Relaxed structures from a DFT study of Ce on Si's site in GeSi3 (P-4m2)

They can include metastable forms and reference structures, such as a clean host or a free molecule. Learned potentials proposed many of the starting structures, and made any amorphous part.

A periodic cell (CeGe12Si35), relaxed in DD-RSH-CAM:
48
Lattice="-3.8855 -7.7711 -5.4926 3.8855 -7.7711 5.4926 -7.7711 3.8855 5.4926" pbc="T T T"
Si -6.184 -6.052 -2.658
Si -1.997 -11.647 -1.521
Si -5.923 -3.988 -1.416
Si -1.823 -3.915 -1.42
Si -5.903 -7.929 -1.344
Si -1.887 -7.876 -1.347
Ge -3.862 -3.918 -0.1
Ge -3.891 -7.813 -0.028
Ge -7.838 -3.919 0.005
Ge -0.041 -15.165 0.21
Si -3.845 -5.838 1.315
Si 0.004 -1.767 1.344
Si -3.891 -9.764 1.365
Si 0.04 -9.734 1.402
Si -7.765 -5.861 1.399
Si 0.015 -5.815 1.398
Si -7.638 -1.968 1.363
Si -3.838 -1.989 1.356
Ce -0.035 -12.725 2.025
Si -5.818 -9.754 2.723
Si -1.955 -9.814 2.71
Si -1.938 -5.892 2.712
Si -9.74 -5.819 2.685
Si -5.766 -5.794 2.652
Si -5.746 -1.96 2.725
Si -1.907 -2.01 2.704
Si 1.934 -5.889 2.757
Si -9.376 -2.076 2.873
Si -5.713 -7.74 3.933
Si -1.937 -7.851 4.038
Si -1.931 -3.947 4.043
Si -5.944 -11.625 4.15
Si -5.808 -3.903 4.055
Si -5.824 -0.007 4.058
Si 1.991 -7.77 4.166
Ge -7.723 -7.594 5.134
Ge -3.87 -7.789 5.471
Ge -0.018 -7.811 5.472
Ge -7.728 -3.898 5.516
Ge -3.871 -3.899 5.465
Ge 0.006 -3.927 5.464
Ge -3.935 -0.066 5.547
Ge -7.718 0.07 5.545
Si -0.183 -5.866 6.866
Si -3.92 -5.836 6.862
Si -3.907 -1.999 6.92
Si -5.796 -5.837 8.265
Si -2.053 -5.796 8.273

A periodic cell (CeGe12Si35), relaxed in DD-RSH-CAM with forces of up to 0.17 eV/Å left:
48
Lattice="-3.8855 -7.7711 -5.4926 3.8855 -7.7711 5.4926 -7.7711 3.8855 5.4926" pbc="T T T"
Si -6.093 -6.068 -2.497
Si -1.972 -11.722 -1.457
Si -1.904 -7.829 -1.411
Si -5.863 -3.987 -1.357
Si -1.894 -3.975 -1.446
Si -5.859 -7.986 -1.275
Ge -3.84 -7.822 0.009
Ge -7.808 -3.91 0.021
Ge -3.839 -3.922 -0.039
Ge 0.008 -3.8 0.016
Ge -0.03 -15.329 0.076
Ce -0.293 -12.61 1.347
Si -3.893 -9.757 1.415
Si 0 -9.56 1.43
Si -7.741 -5.865 1.413
Si -3.824 -5.85 1.358
Si 0.013 -5.73 1.425
Si -3.839 -2.01 1.41
Si 0.016 -1.813 1.36
Si -7.711 -1.993 1.452
Si -9.712 -5.858 2.716
Si -5.751 -5.859 2.706
Si -9.666 -2.057 2.715
Si -1.892 -2.033 2.736
Si -5.838 -9.801 2.753
Si -1.961 -9.822 2.758
Si -1.922 -5.909 2.753
Si 1.93 -5.937 2.781
Si -5.764 -1.983 2.755
Si -5.717 -7.831 4.032
Si -5.884 -11.706 4.122
Si -1.915 -7.864 4.094
Si 1.97 -7.87 4.105
Si -1.913 -3.968 4.085
Si -5.802 -3.924 4.077
Si -5.819 -0.043 4.095
Ge -7.719 -6.727 4.716
Ge -3.844 -7.83 5.533
Ge 0.027 -7.843 5.505
Ge -3.865 -3.924 5.5
Ge 0.018 -3.944 5.536
Ge -7.75 -3.752 5.492
Ge -3.924 -0.081 5.572
Si -3.893 -5.866 6.89
Si -0.043 -5.913 6.923
Si -3.916 -2.019 6.943
Si -5.823 -5.904 8.229
Si -1.974 -5.862 8.265

A periodic cell (CeGe12Si35, charge +2, net moment 2 μB), relaxed in DD-RSH-CAM with forces of up to 0.11 eV/Å left:
48
Lattice="-3.8855 -7.7711 -5.4926 3.8855 -7.7711 5.4926 -7.7711 3.8855 5.4926" pbc="T T T"
Si -2.047 -5.846 -2.86
Si -6.521 -5.958 -2.158
Si -1.934 -11.65 -1.491
Si -1.914 -7.736 -1.457
Si -1.89 -3.928 -1.459
Si -5.817 -7.967 -1.281
Si -5.827 -3.878 -1.297
Ge -3.828 -11.669 0.013
Ge -3.809 -7.787 0
Ge -3.794 -3.898 -0.021
Ge -11.58 -3.849 0.04
Ge -7.801 -3.88 0.052
Ce -0.821 -12.925 1.383
Si -3.852 -9.73 1.394
Si 0.047 -9.674 1.405
Si -7.726 -5.859 1.402
Si -3.797 -5.83 1.363
Si 0.038 -5.826 1.414
Si -3.868 -1.986 1.431
Si 0.027 -1.925 1.384
Si -7.795 -1.938 1.466
Si -5.797 -9.767 2.71
Si -1.919 -9.782 2.722
Si -1.892 -5.893 2.747
Si -9.691 -5.791 2.706
Si -5.732 -5.789 2.661
Si -1.902 -2.021 2.729
Si -5.818 -1.97 2.751
Si -5.584 -7.77 3.916
Si -5.81 -11.667 4.09
Si -1.871 -7.832 4.093
Si 2.011 -7.813 4.124
Si -1.887 -3.955 4.079
Si -5.776 -3.907 4.076
Si -5.814 -0.028 4.09
Ge -7.581 -7.22 4.983
Ge -7.748 -3.845 5.445
Ge -3.808 -7.815 5.508
Ge 0.066 -7.842 5.51
Ge -3.835 -3.909 5.479
Ge -7.756 -0.008 5.485
Ge -3.919 -0.082 5.56
Si -0.1 -5.877 6.904
Si -3.887 -5.845 6.864
Si -3.885 -2.017 6.938
Si -5.784 -5.854 8.227
Si -2.003 -5.846 8.261
Si -5.807 -2.009 8.261
